[r2SCAN + T-matrix and Boltzmann transport] BN (space group F-43m), interstitial Cu, charge +1, no free-carrier scattering, 1e20 defects/cm³ (remark: this method missed its lab check on dopants that give free carriers; the defect's scattering is probably a little low; may not be converged in the phonon mesh): reduction of the lattice thermal conductivity at 300 K = 71 %, added thermal resistivity at 300 K = 3.0 m K/kW
[r2SCAN + T-matrix and Boltzmann transport] 3C-SiC (space group F-43m), Zr on Si's site, neutral, 1e20 defects/cm³ (remark: this method missed its lab check; may not be converged in the phonon mesh): reduction of the lattice thermal conductivity at 300 K = 58 %, added thermal resistivity at 300 K = 2.8 m K/kW
[r2SCAN + T-matrix and Boltzmann transport] gallium(III) nitride, B interstitial, charge +3, no free-carrier scattering, 1e20 defects/cm³, averaged over directions (remark: this method missed its lab check on dopants that give free carriers; the defect's scattering is probably a little low): reduction of the lattice thermal conductivity at 300 K = 71 %, added thermal resistivity at 300 K = 10 m K/kW
[HSE06 (partly with r2SCAN force constants) + T-matrix and Boltzmann transport] germanium, Hf on a lattice site, neutral, Hf relaxed off the site, like an interstitial beside a vacancy, 1e20 defects/cm³ (remark: the same calculation in r2SCAN missed its lab check; rough, as its electronic state depends on the k-points): reduction of the lattice thermal conductivity at 300 K = 73 %, added thermal resistivity at 300 K = 42 m K/kW
[HSE06 (partly with r2SCAN force constants) + T-matrix and Boltzmann transport] alpha-gallia (space group R3̄c), substitutional P impurity at the Ga site, charge +2, no free-carrier scattering, 1e20 defects/cm³, averaged over directions (remark: the same calculation in r2SCAN missed its lab check on dopants that give free carriers; the defect's scattering is probably a little low): reduction of the lattice thermal conductivity at 300 K = 8.5 %, added thermal resistivity at 300 K = 6.4 m K/kW
[PBEsol (partly with r2SCAN force constants) + T-matrix and Boltzmann transport] elemental silicon, Au on a lattice site, charge +1, no free-carrier scattering, 1e20 defects/cm³ (remark: the same calculation in r2SCAN missed its lab check on dopants that give free carriers; rough, as its electronic state depends on the k-points; the force constants are rough; sensitive to a small gap between the defect's levels): reduction of the lattice thermal conductivity at 300 K = 80 %, added thermal resistivity at 300 K = 30 m K/kW
[HSE06 (partly with r2SCAN force constants) + T-matrix and Boltzmann transport] baddeleyite (zirconium oxide), oxygen monovacancy (V_O), threefold O site, charge +2, no free-carrier scattering, 1e20 defects/cm³, averaged over directions (remark: the same calculation in r2SCAN missed its lab check on dopants that give free carriers; the defect's scattering is probably a little low; the host's anharmonic force constants fit less well than usual; a lower structure may have been missed; this charge state may not be the stable one): reduction of the lattice thermal conductivity at 300 K = 14 %, added thermal resistivity at 300 K = 15 m K/kW
[HSE06 (partly with r2SCAN force constants) + T-matrix and Boltzmann transport] rutile GeO2 (space group P42/mnm), Sn on Ge's site, neutral, 1e20 defects/cm³, averaged over directions (remark: the same calculation in r2SCAN missed its lab check): reduction of the lattice thermal conductivity at 300 K = 13 %, added thermal resistivity at 300 K = 2.8 m K/kW
[HSE06 (partly with r2SCAN force constants) + T-matrix and Boltzmann transport] aluminium antimonide, substitutional Si impurity at the Al site, charge +1, no free-carrier scattering, 1e20 defects/cm³ (remark: the same calculation in r2SCAN missed its lab check on dopants that give free carriers; the defect's scattering is probably a little low): reduction of the lattice thermal conductivity at 300 K = 26 %, added thermal resistivity at 300 K = 5.0 m K/kW
[r2SCAN + T-matrix and Boltzmann transport] corundum (aluminium oxide), substitutional Hf impurity at the Al site, neutral, 1 unpaired electron, 1e20 defects/cm³, averaged over directions (remark: this method missed its lab check; leaves out scattering by the defect's spin or reorientation; may not be converged in the phonon mesh): reduction of the lattice thermal conductivity at 300 K = 32 %, added thermal resistivity at 300 K = 12 m K/kW
[r2SCAN + T-matrix and Boltzmann transport] indium(III) arsenide, H interstitial, charge +1, no free-carrier scattering, 1e20 defects/cm³ (remark: this method missed its lab check on dopants that give free carriers; the defect's scattering is probably a little low; the host's gap nearly or wholly closes in this functional; rough, as an atom is too loosely held to be harmonic): reduction of the lattice thermal conductivity at 300 K = 49 %, added thermal resistivity at 300 K = 40 m K/kW
[HSE06 (partly with r2SCAN force constants) + T-matrix and Boltzmann transport] carbon (space group Fd3̄m), La on a lattice site, charge +1, no free-carrier scattering, 1e20 defects/cm³ (remark: the same calculation in r2SCAN missed its lab check on dopants that give free carriers; from a small supercell, whose images affect the defect strongly): reduction of the lattice thermal conductivity at 300 K = 85 %, added thermal resistivity at 300 K = 2.1 m K/kW
[PBEsol (partly with r2SCAN force constants) + T-matrix and Boltzmann transport] gallium(III) arsenide, Si interstitial, charge +2, no free-carrier scattering, 1e20 defects/cm³ (remark: the same calculation in r2SCAN missed its lab check on dopants that give free carriers; the defect's scattering is probably a little low; from a small supercell, whose images affect the defect strongly): reduction of the lattice thermal conductivity at 300 K = 33 %, added thermal resistivity at 300 K = 14 m K/kW
[HSE06 (partly with r2SCAN force constants) + T-matrix and Boltzmann transport] zinc-blende boron monoarsenide, H interstitial, neutral, 1 unpaired electron, 1e20 defects/cm³ (remark: the same calculation in r2SCAN missed its lab check; leaves out scattering by the defect's spin or reorientation; from a small supercell, whose images affect the defect strongly; rough, as an atom is too loosely held to be harmonic): reduction of the lattice thermal conductivity at 300 K = 88 %, added thermal resistivity at 300 K = 4.4 m K/kW
[r2SCAN + T-matrix and Boltzmann transport] rutile SnO2 (space group P42/mnm), vacancy on O's site, charge +2, no free-carrier scattering, 1e20 defects/cm³, averaged over directions (remark: this method missed its lab check on dopants that give free carriers; the defect's scattering is probably a little low; a lower structure may have been missed; this charge state may not be the stable one): reduction of the lattice thermal conductivity at 300 K = 28 %, added thermal resistivity at 300 K = 8.3 m K/kW
[PBEsol (partly with r2SCAN force constants) + T-matrix and Boltzmann transport] wurtzite beryllia, substitutional B impurity at the Be site, charge +1, no free-carrier scattering, 1e20 defects/cm³, averaged over directions (remark: the same calculation in r2SCAN missed its lab check on dopants that give free carriers; the defect's scattering is probably a little low): reduction of the lattice thermal conductivity at 300 K = 26 %, added thermal resistivity at 300 K = 0.96 m K/kW
[r2SCAN + T-matrix and Boltzmann transport] IGZO (space group R3m), substitutional B impurity at the Ga site, ordered model, charge +2, B relaxed off the site, no free-carrier scattering, 1e20 defects/cm³, averaged over directions (remark: this method missed its lab check on dopants that give free carriers; the defect's scattering is probably a little low; the real, disordered material conducts heat much less well; probably a little high, from the phonon mesh): reduction of the lattice thermal conductivity at 300 K = 34 %, added thermal resistivity at 300 K = 21 m K/kW
[HSE06 (partly with r2SCAN force constants) + T-matrix and Boltzmann transport] gallium(III) phosphide, substitutional Sn impurity at the Ga site, charge +1, no free-carrier scattering, 1e20 defects/cm³ (remark: the same calculation in r2SCAN missed its lab check on dopants that give free carriers; the defect's scattering is probably a little low): reduction of the lattice thermal conductivity at 300 K = 45 %, added thermal resistivity at 300 K = 7.3 m K/kW
[r2SCAN + T-matrix and Boltzmann transport] β-trisilicon tetranitride (space group P6₃/m), Li interstitial, charge +1, no free-carrier scattering, 1e20 defects/cm³, averaged over directions (remark: this method missed its lab check on dopants that give free carriers; the defect's scattering is probably a little low; this method makes the pure crystal's conductivity far too high; a defect's relative effect may be much too large; rough, as an atom is too loosely held to be harmonic): reduction of the lattice thermal conductivity at 300 K = 16 %
[HSE06 (partly with r2SCAN force constants) + T-matrix and Boltzmann transport] aluminium arsenide, B interstitial, charge +1, no free-carrier scattering, 1e20 defects/cm³ (remark: the same calculation in r2SCAN missed its lab check on dopants that give free carriers; the defect's scattering is probably a little low; from a small supercell, whose images affect the defect strongly): reduction of the lattice thermal conductivity at 300 K = 68 %, added thermal resistivity at 300 K = 21 m K/kW
[PBEsol (partly with r2SCAN force constants) + T-matrix and Boltzmann transport] zinc(II) oxide, substitutional B impurity at the Zn site, charge +1, no free-carrier scattering, 1e20 defects/cm³, averaged over directions (remark: the same calculation in r2SCAN missed its lab check on dopants that give free carriers; the defect's scattering is probably a little low): reduction of the lattice thermal conductivity at 300 K = 25 %, added thermal resistivity at 300 K = 7.3 m K/kW
[r2SCAN + T-matrix and Boltzmann transport] zinc-blende GeSi, F interstitial, ordered model, charge -1, no free-carrier scattering, 1e20 defects/cm³ (remark: this method missed its lab check on dopants that give free carriers; the real, disordered material conducts heat much less well): reduction of the lattice thermal conductivity at 300 K = 32 %, added thermal resistivity at 300 K = 3.7 m K/kW
[PBEsol (partly with r2SCAN force constants) + T-matrix and Boltzmann transport] baddeleyite-type hafnium dioxide, substitutional Zr impurity at the Hf site, neutral, 1e20 defects/cm³, averaged over directions (remark: the same calculation in r2SCAN missed its lab check; the host's anharmonic force constants fit less well than usual): reduction of the lattice thermal conductivity at 300 K = 3.4 %, added thermal resistivity at 300 K = 2.7 m K/kW
[r2SCAN + T-matrix and Boltzmann transport] zinc-blende boron monophosphide (space group F4̄3m), substitutional C impurity at the B site, neutral, 1 unpaired electron, 1e20 defects/cm³ (remark: this method missed its lab check; leaves out scattering by the defect's spin or reorientation; sensitive to a small gap between the defect's levels): reduction of the lattice thermal conductivity at 300 K = 14 %, added thermal resistivity at 300 K = 0.35 m K/kW